Calculated properties

thermal ALD of CoSi2 on Si-terminated CoSi2(111) from CoH(PF3)4, then SiH3N(CH3)2, doses: 10 Pa for 2 s then 100 Pa for 10 s, with 5 s purges by a mean-field microkinetic model on optB88-vdW//rev-vdW-DF2 (worse than guessing on published processes) (remark: this model missed its lab check; growth from the precursor alone may be false; saturation is unsure, as dense layers rebuild the surface; no growth of CoSi2, with solid C favoured; that may be false, as this functional puts deposition too far uphill; not yet steady) => net Co gain per ALD cycle at a substrate temperature of 300 °C 0.063 atoms/nm², net Si gain per ALD cycle at a substrate temperature of 300 °C 0.13 atoms/nm²
thermal ALD of Co on Co(0001) from CoCp(CO)2, then O2, doses: 10 Pa for 2 s then 100 Pa for 10 s, with 5 s purges by a mean-field microkinetic model on r2SCAN+rVV10//rev-vdW-DF2 (worse than guessing on published processes) (remark: this model missed its lab check; the growth of metal is probably false, as such processes give oxides; the model has no sink for the precursor's carbon, so any that stays limits growth; self-limited growth) => net Co gain per ALD cycle at a substrate temperature of 400 °C 4.0 atoms/nm²